Computed values

Crystal, Case, Method, Remark, Result
otherwise H-covered Si(001)-2×1 with rebonded SB steps, "reaction SiH3CH3(g) → SiH3* + CH3* (dissociative adsorption) at two neighbouring rebonded atoms at a step's foot (bare Si and bare Si), 4.73 nm² cell", transition-state theory on HSE06-D3(BJ)//r²SCAN+rVV10, r2SCAN+rVV10 missed its lab check on barriers, "log10 of the number of barrier crossings per second per free site from the gas at 1 Torr, 400 °C -2.6; log10 of the number of barrier crossings per second per free site from the gas at 1 Torr, 600 °C -1.6; log10 of the number of barrier crossings per second per free site from the gas at 1 Torr, 800 °C -0.9; log10 of the number of barrier crossings per second per free site from the gas at 1 Torr, 1000 °C -0.4; log10 of the surface reaction rate constant in s⁻¹, starting from the adsorbed state, at 400 °C 4.0; log10 of the surface reaction rate constant in s⁻¹, starting from the adsorbed state, at 600 °C 5.5"
α-quartz SiO2(0001) with 9.7 geminal silanols per nm², "etch step (*O)2SiF2 + NH3(g) → (*O)SiF2(NH2) + *OH (NH3 breaking the Si-O back bond), 1.44 nm² cell", transition-state theory on HSE06-D3(BJ)//r²SCAN+rVV10 with a ωB97M-V cluster correction, r2SCAN+rVV10 missed its lab check on barriers; a higher saddle may lie on the way, "decadic logarithm of the barrier-crossing frequency per vacant site in s⁻¹ from the gas at 1 Torr and 250 °C -9.1; decadic logarithm of the barrier-crossing frequency per vacant site in s⁻¹ from the gas at 1 Torr and 600 °C -4.9; log10 k (k in s⁻¹, reaction from the adsorbed state, 25 °C) -18.7; log10 k (k in s⁻¹, reaction from the adsorbed state, 250 °C) -6.0; log10 k (k in s⁻¹, reaction from the adsorbed state, 600 °C) 0.7"